Simulation summary

| Crystal | Symmetry | Functional | Result |
|---|---|---|---|
| Sr3Zn4Al2 | C2/m | r²SCAN | Zn 3d electron count per atom (filled states) 10; band center ε_3d − E$_F$ of occupied Zn states -7.22 eV; Al 3p electron count per atom (filled states) 3.3; band center ε_3p − E$_F$ of occupied Al states -1.73 eV |
| Ba$_2$HfSeS$_3$ | Immm, No. 71 | r²SCAN+rVV10 | modulus of rigidity 30.8 GPa; tensile modulus 79.0 GPa; Poisson coefficient 0.28; crystal density 5.25 g/cm³; bulk modulus (K) 60.8 GPa; universal anisotropy 0.71 |
| Ca$_2$CuAu$_3$ | Fmmm, No. 69 | r²SCAN | Im ε$_{inter}$ at ħω = 0.5 eV 51; Im ε$_{inter}$ at ħω = 0.75 eV 13; Im ε$_{inter}$ at ħω = 1 eV 5.9; Im ε$_{inter}$ at ħω = 1.25 eV 7.1; Im ε$_{inter}$ at ħω = 1.5 eV 14; Im ε$_{inter}$ at ħω = 2 eV 8.6 |
| CoNi$_2$Ir$_8$ | C2/m, No. 12 | r²SCAN | Co-3d N(E$_F$) per eV per Co atom 0.97; Ni-3d N(E$_F$) per eV per Ni atom 1.07; Ir-5d N(E$_F$) per eV per Ir atom 0.83 |
| V3Ni4Pt | I4/mmm | r²SCAN | modulus of rigidity 96.7 GPa; tensile modulus 254 GPa; Poisson coefficient 0.31; crystal density 10.1 g/cm³; bulk modulus (K) 228 GPa; universal anisotropy 1.4 |
| RbNbNiS$_3$ | P2$_1$/m, No. 11 | r²SCAN | small-sphere absorption in water over the 400–700 nm range 9.9 μm²/μm³; small-sphere absorption in water over the 700–1350 nm range 4.5 μm²/μm³ |
| Ti$_4$NiAg | P4/mmm, No. 123 | r²SCAN | bulk modulus K 131 GPa |
| La$_2$Si$_3$O$_9$ | C2/m, No. 12 | r²SCAN | modulus of rigidity 83.4 GPa; tensile modulus 215 GPa; Poisson coefficient 0.29; crystal density 5.35 g/cm³; bulk modulus (K) 162 GPa; universal anisotropy 0.39 |